crystal	system	theory	remark	lowest unoccupied level of the slab (after the step, with any gaseous product gone, relative to vacuum) [eV]
(2×1)-reconstructed Si(100) surface with each dimer atom capped by a single H	etch step (*Si)2(*SiH)Si• + HCl(g) → (*Si)2(*SiH)SiCl + H(g) (the dangling bond taking Cl from HCl), periodic slab with a lateral area of 1.18 nm²	HSE06-D3(BJ)//r²SCAN+rVV10	its k-points omit Γ, so the gap may be too wide	-3.61
H-saturated 4H-SiC(0001) surface, one H per top Si	reaction Si-H* + InMe3 → Si-InMe2* + CH4 (ligand exchange on a hydrogen-ended surface), periodic cell with a 0.98 nm² cross section	HSE06-D3(BJ)//r²SCAN+rVV10	on the hexagonally stacked one of this polytype's two terraces	-2.98
otherwise Cl-covered Si(001)-2×1	reaction I* + H* → HI(g) (recombinative desorption) at the two atoms of one dimer (Ge-I and Ge-H), 2.36 nm² cell	HSE06-D3(BJ)//r²SCAN+rVV10	its k-points omit Γ, so the gap may be too wide	-4.80
α-cristobalite SiO2(101) surface with 4.9 single silanol groups/nm²	reaction O-AlEt2* + N2H4 → O-AlEt(NHNH2)* + C2H6 (co-reactant's ligand exchange; following O-H* + AlEt3 → O-AlEt2* + C2H6; the grafted Al is bonded to one O and one OH of the surface), periodic cell with a 1.63 nm² cross section	HSE06-D3(BJ)//r²SCAN+rVV10	-	-1.02
β-phase Si3N4(0001) at coverages of 6.0 NH2 nm⁻² and 6.0 NH nm⁻²	reaction N-H* + PO(OMe)3 → N-PO(OMe)2* + MeOH (first ligand exchange), periodic cell with a 1.50 nm² cross section	HSE06-D3(BJ)//r²SCAN+rVV10	-	-0.62
hydroxylated monoclinic HfO2(001), with 7.6 bridging OH per nm²	reaction O-H* + AlEt3 → O-AlEt2* + C2H6 (first ligand exchange), 1.06 nm² cell	HSE06-D3(BJ)//r²SCAN+rVV10	-	-1.91